Computed values

With r²SCAN with semicore states, we obtain for an O atom (bonded to 3 Ga at 1.85 to 1.96 Å) in amorphous ternary oxide containing gallium and zinc in a mole ratio of 5 to 1 (pristine, quenched model 4) (remark: such values missed their lab check; a learned potential made the glass) a C_Q(¹⁷O) of 5.13 MHz.
Calculations on a Si dangling bond (backed by three Si) with added S near the interface of HfO2 on Si(001) (0.6 Å into the Si from interface 1, the upper (001) face of Si against HfO2) with HISS (remark: one site in one model; the site was built around H, so may be tight; a lower structure may be missing; the passivant also bonds to other atoms; a nearby site is lower; a lower state of another sort isn't counted; its depth differs with its charge; not checked against measurements) yield a S binding energy at fixed charge state q = -1 (free-atom reference, positive = bound) of 3.56 eV.
Calculations on planar-constrained hexagonal h-AlN with 4.17% of the cations replaced by Sr and 4.17% by Hf (zero external stress, random alloy modelled by one Al44Sr2Hf2N48 SQS) with r²SCAN+rVV10 (remark: not checked against measurements) yield an energy above the wurtzite phase of 236.8 meV per formula unit.
With harmonic transition-state theory on optB88-vdW//rev-vdW-DF2, we obtain for the reaction Ni(CH2CHCH2)(Cp)* → Ni(cyclo[CCHCHCHCH])(CH2CHCH2)* + H* on Al/Ni-terminated NiAl(110) precovered with 4.3 C2H5 per nm² (A = 0.94 nm²) (remark: the same calculation in rev-vdW-DF2 missed its lab check on clean surfaces' barriers; the layer rearranges into a higher form than its reference, and a lower one may exist; may be too fast, as any rise to the separated fragments isn't counted) a log10 of the forward rate constant in s⁻¹ at 200 °C of -0.7, a log10 of the forward rate constant in s⁻¹ at 300 °C of 1.5, a log10 of the forward rate constant in s⁻¹ at 400 °C of 3.1 and a log10 of the reactive sticking probability at 300 °C, assuming no blocking by the layer of -11.8.
With r²SCAN+rVV10 on rescaled rev-vdW-DF2 geometries, we obtain for subsurface F_i in Mo(100) (F in its lowest-energy position at depths up to 2.15 Å, 1.3 atoms nm⁻²) (remark: the same calculation in rev-vdW-DF2 missed its lab check on pure metals) a ΔE_abs(F) vs. HF(g) − ½ H2(g) (< 0 exothermic) of 3.61 eV and a ΔE vs. F(ads) of 5.47 eV.
Calculations on a C atom (in CHNiO2; bonded to H, 2 O and Ni) of the adsorbed product of the step O-Ni(C5H5)* + HCOOH → O-Ni(O2CH)* + CpH (earlier: NiCp2 binds at O-H and loses Cp as CpH) on α-cristobalite SiO2(101) surface with 4.9 single silanol groups per nm² (coverage 0.61 × 10¹⁴ cm⁻²) with r²SCAN on r²SCAN+rVV10 geometries (remark: the product may have lower forms; less sure, as electrons probably drifted into a level that the hole pulls down) yield a final-state partial charge on C from Bader analysis, including the charge of the core hole of 0.47 e and a Bader electron gain ΔN of the adsorbate in response to core ionization (overestimates the transferred charge) of 0.26.
Calculations on a C atom (in C2H8NOSn; bonded to 3 H and N; one of 2 alike) of the adsorbed product of the step (O)2Sn(NMe2)2* + H2O → (O)2Sn(NMe2)(OH)* + HNMe2 (earlier: Sn(NMe2)4 binds at O-H and loses NMe2 as HNMe2, then the grafted group loses NMe2 as HNMe2 to another O-H) on hydroxylated rutile SnO2(110) with 4.7 terminal and 4.7 bridging OH per nm² (coverage 0.78 × 10¹⁴ cm⁻²) with HSE06 ΔSCF on r²SCAN+rVV10 geometries (remark: not checked against measurements; one NMe2 had taken a further hydrogen beforehand, which the equation doesn't show; the product may have lower forms) yield a XPS chemical shift of C 1s relative to carbon bonded to 3 H and N in gaseous tetrakis(dimethylamino)tin of 0.39 eV.
Calculations on S trapped at a vacancy of Al in Ni3Al (Pm-3m) with RPBE on rescaled r²SCAN geometries (remark: not checked against measurements; run without spin, though r2SCAN would give the crystal moments) yield a log10 of the vacancy concentration per host atom required to trap 50% of the S at 100 °C of -37.1, a log10 of the vacancy concentration per host atom required to trap 50% of the S at 400 °C of -21.7 and a log10 of the vacancy concentration per host atom required to trap 50% of the S at 800 °C of -14.6.
With RPBE//r²SCAN+rVV10, we obtain for the ligand transfer F* + SiI4 → I* + SiFI3, which hands I to a top Li atom (originally bonded to 5 F) on (100) LiF surface (cell area 1.18 nm²) (remark: not checked against measurements; the product has a lower form) an energy change of reaction, separated reactants to products after desorption of 0.94 eV and a desorption energy of the volatile product of -0.17 eV.
Calculations on the hydrolytic cleavage of the Si–O bond in aqueous Si(OH)2F-OH (in neat water with 3 additional explicit waters, associative route) with ωB97M-V/SMD//B3LYP-D4 (remark: this method missed its lab check) yield an electronic energy of INT3 (adduct) relative to the separated reactants of -32.6 kJ mol⁻¹, an electronic energy of the fourth saddle point (Si–O dissociation step) relative to the separated-reactant asymptote of -21.9 kJ mol⁻¹ and an electronic energy change from the isolated reactants to the product complex of -45.6 kJ mol⁻¹.
With binary-encounter-Bethe (BEB) theory on Hartree-Fock orbitals with an ωB97M-V threshold, we obtain for gaseous B(allyl)Cl2 (name: (allyl)dichloroborane) (remark: this method missed its lab check) a σ_max (total electron-impact ionization) of 14.6 Å².
With DFT-HSE06, we obtain for a palladium-on-yttrium substitution in YAl3N4 (Cm) (ordered alloy) a 0–0 transition energy for electron capture starting from charge state 0 of 1.92 eV, a relaxation energy for electron capture in charge state 0 of 0.51 eV, a mean energy of the phonons coupled to electron capture by a center of charge 0 of 77 meV, a lower-bound Huang-Rhys factor for capture of an electron by the defect with charge 0 of 6.7, a classical nonradiative multiphonon (NMP) barrier for electron capture in charge state 0 of 0.96 eV and an emission peak energy for radiative electron capture in charge state 0 of 1.40 eV.